Calculated properties

## V_O + F near the interface of a-Al2O3 on a-InGaZnO4, in the amorphous InGaZnO4, 2.5 Å away from interface 2
HSE06 results
remark: one site in one model; not checked against measurements
fluorine binding energy (positive when bound, relative to the free atom) for E_F at the bottom of the conduction band of amorphous InGaZnO4: 4.49 eV

## Si dangling bond (backed by three C) with added F near the interface of nitrided SiO2 on the polar faces of 4H-SiC, 0.7 Å into the 4H-SiC from interface 1, the Si face, (0001), of 4H-SiC against nitrided SiO2
HISS results
remark: one site in one model; the site was built around H, so may be tight; a lower structure may be missing; not checked against measurements
energy required to remove the F atom to a free neutral atom at fixed defect charge 0: 6.54 eV
binding energy of F relative to the gas-phase atom (Fermi energy at the valence-band maximum of 4H-SiC, positive if favourable): 4.72 eV
E_bind(F) (isolated-atom reference, exothermic positive, E_F at midgap of 4H-SiC): 6.54 eV
binding energy with respect to free atomic fluorine for a Fermi level at the 4H-SiC conduction-band edge (positive means favourable): 6.17 eV

## C_O accompanied by added F near the interface of an a-SiO2 layer on a-InGaZnO4 (model #2), in the amorphous InGaZnO4, 2.0 Å away from interface 1
HISS results
remark: one site in one model; includes a wider rearrangement of the stack; not checked against measurements
energy required to remove the F atom to a free neutral atom at fixed defect charge +1: 3.97 eV
fluorine binding energy (positive when bound, relative to the free atom) for E_F at the bottom of the conduction band of amorphous InGaZnO4: 3.83 eV

## complex of fluorine with a Si dangling bond (back-bonded to 2 Si + 1 O) in the near-interface region of SiO2 on Si(001), 1.3 Å from interface 1 on the Si side
HSE06 results
remark: one site in one model; the site was built around H, so may be tight; a lower structure may be missing; not checked against measurements
energy required to remove the F atom to a free neutral atom at fixed defect charge 0: 6.19 eV
E_bind (isolated F atom reference, E_F = E_VBM(Si), > 0 if bound): 5.91 eV
dissociation energy to release a free F atom with the Fermi level at midgap of Si (positive if bound): 6.19 eV
energy required to remove F as a free atom with E_F at the bottom of the Si conduction band: 6.19 eV

## a Ga dangling bond (backed by two As and one O) with added F near the interface of Al2O3 on cation-terminated In0.5Ga0.5As(001), 0.3 Å into the In0.5Ga0.5As from interface 2, the lower cation-terminated (001) face of In0.5Ga0.5As against Al2O3
HISS results
remark: one site in one model; the site was built around H, so may be tight; a lower structure may be missing; the passivant also bonds to other atoms; not checked against measurements
energy required to remove the F atom to a free neutral atom at fixed defect charge 0: 5.58 eV
fluorine binding energy referenced to the free atom (Fermi energy at the In0.5Ga0.5As valence-band maximum, positive if favourable): 4.19 eV
E_bind(F) (isolated-atom reference, exothermic positive, E_F at midgap of In0.5Ga0.5As): 4.61 eV
BE w.r.t. free F atom (positive = bound, E_F at In0.5Ga0.5As CB edge): 5.03 eV

## V_O + F near the interface of a-HfO2 on a-InGaZn4O7, in the amorphous InGaZn4O7, 0.6 Å away from interface 1
r2SCAN results
remark: one site in one model; not checked against measurements
energy required to remove the F atom to a free neutral atom at fixed defect charge +1: 6.35 eV

## O vacancy with added F near the interface of SiO2 on Si0.75Ge0.25(001) strained to Si, in the amorphous SiO2, 1.8 Å away from interface 1
HSE06 results
remark: one site in one model; not checked against measurements
energy required to remove the F atom to a free neutral atom at fixed defect charge 0: 4.26 eV
BE w.r.t. free F atom (positive = bound, E_F at Si0.75Ge0.25 CB edge): 4.42 eV

## V_O + F near the interface of a-Al2O3 on a-InGaZn4O7, in the amorphous Al2O3, 0.2 Å away from interface 1
HISS results
remark: one site in one model; a nearby site is lower; a lower state of another sort isn't counted; a lower structure may be missing; not checked against measurements
E_b(F) at E_F = E_V of a-InGaZn4O7 (vs. free F atom, E_b > 0 means bound): 2.98 eV
binding energy E_b referenced to an isolated F atom, positive for a bound state, for the Fermi level at the middle of the amorphous InGaZn4O7 band gap: 4.68 eV

## V_O + F near the interface of a-HfO2 on a-In2O3, in the amorphous HfO2, 5.4 Å away from interface 1
r2SCAN results
remark: one site in one model; not checked against measurements
energy required to remove the F atom to a free neutral atom at fixed defect charge +1: 7.41 eV

## an O vacancy with added F near the interface of La-doped HfO2/SiO2 on Si(001), 0.2 Å into the amorphous HfO2 from interface 2, the first interface of SiO2 with HfO2
HISS results
remark: one site in one model; includes a wider rearrangement of the stack; a lower structure may be missing; not checked against measurements
E_bind (isolated F atom reference, E_F = E_VBM(Si), > 0 if bound): 3.80 eV
dissociation energy to release a free F atom with the Fermi level at midgap of Si (positive if bound): 4.51 eV
energy required to remove F as a free atom with E_F at the bottom of the Si conduction band: 5.21 eV

## V_O + F near the interface of a-Al2O3 on a-In3GaZn2O8, in the amorphous Al2O3, 2.2 Å away from interface 1
r2SCAN results
remark: one site in one model; a nearby site is lower; a lower state of another sort isn't counted; a lower structure may be missing; not checked against measurements
E_b(F) at E_F = E_V of a-In3GaZn2O8 (vs. free F atom, E_b > 0 means bound): 4.55 eV
binding energy E_b referenced to an isolated F atom, positive for a bound state, for the Fermi level at the middle of the amorphous In3GaZn2O8 band gap: 5.14 eV
fluorine binding energy (positive when bound, relative to the free atom) for E_F at the bottom of the conduction band of amorphous In3GaZn2O8: 5.73 eV

## V_O + F near the interface of a-HfO2 on a-InGa3Zn2O8, in the amorphous InGa3Zn2O8, 1.4 Å away from interface 1
HSE06 results
remark: one site in one model; includes a wider rearrangement of the stack; a lower structure may be missing; not checked against measurements
E_b(F) at E_F = E_V of a-InGa3Zn2O8 (vs. free F atom, E_b > 0 means bound): 1.15 eV
binding energy E_b referenced to an isolated F atom, positive for a bound state, for the Fermi level at the middle of the amorphous InGa3Zn2O8 band gap: 2.58 eV
fluorine binding energy (positive when bound, relative to the free atom) for E_F at the bottom of the conduction band of amorphous InGa3Zn2O8: 4.01 eV